1. aqueous [TeOF3(OH)]²⁻ ion, square-pyramidal coordination, total spin zero: ωB97M-V/SMD//B3LYP-D4 with no outer waters lowest Wiberg index of any tellurium–fluorine bond 0.29, maximum Te–F Wiberg bond index 0.35, Te–O(oxo) WBI 1.08, WBI(Te–OH) 0.55